According to HSE06 hybrid DFT, Li-Ta co-doped wurtzite GaN with 16.7% Li and 16.7% Ta on the cation sites (0 GPa, Ga32Li8Ta8N48 quasirandom supercell, single configuration, one polar domain) (remark: the same calculation in r2SCAN+rVV10 missed its lab check; functionals disagree widely) has a piezoelectric charge coefficient (d33) of 6.9 pm/V and a d33,f of a substrate-clamped film along the c axis of 4.62 pm/V.